We ran PBE+SOC on zinc-blende SnGe (remark: doubtful) and found that its density of states N(E) averaged over approximately E_F ± 0.2 eV is 0.041 states/eV per atom. When neutral Al on the S site (Al_S) (next to 3 Al and 1 Li) in AlLiS2 (P3m1) (cell size N_atoms = 36) is calculated with DFT-PBE, the net magnetic moment of the simulation cell (spin only) is 1 Bohr magnetons and the largest on-site spin moment is 0.128 Bohr magnetons. When the (11-20) surface plane of TiWC2 (R-3m) (t_film = 4.6 Å) is calculated with DFT-PBEsol, the surface energy σ is 3.5 J/m². We ran DFT-PBE on a two-dimensional crystal of ZnPbO2 (P4mm) (1-layer slab) and found that its directional harmonic mean hole mass ⟨1/m_h*⟩⁻¹ is 0.544 m₀. We ran PW91 on the (11-20) surface plane of Co2NiGe2 (P3m1) (t_film = 3.8 Å) and found that its work function Φ is 4.5 eV. We ran DFT-PBE on a neutral Si-on-Ge antisite in GeSiN2O (Cc) (30-atom cell, from the pure elements) (remark: doubtful: it includes the strain energy of another functional's geometry) and found that its formation enthalpy is -2.8 eV. We ran MACE-MPA-0 (machine-learned potential) on MgTiNi2Bi2 (R3m) and found that its B_0 is 76 GPa. When AlPdHf (F-43m) is calculated with SevenNet-l3i5 (machine-learned potential), the atomic volume is 20 Å³ per atom. When the (100) surface plane of TaVO4 (I-4m2) (t_film = 3.9 Å) is calculated with DFT-PBEsol, the ionisation energy is 4.6 eV. We ran DFT-PBEsol on a (001) film of Ag2In5 (about 7 Å thick ({210} on the underlying cubic axes), with Al for the outermost In) and found that its calculated energy band gap is 0.0 eV. When a neutral O self-interstitial (O_i) in TiZrHfGeO8 (I-4) (cell size N_atoms = 24) is calculated with DFT-PBEsol, the largest host-atom relaxation distance is 0.695 Å. When Co2P (anti-PbCl2 type, Pnma) is measured, the formation enthalpy is -179.9 kJ/mol, or -0.6215 eV/atom (from red phosphorus). When Co2P (P-62m) is calculated with DFT-PBE, the enthalpy of formation is -0.5 eV atom⁻¹.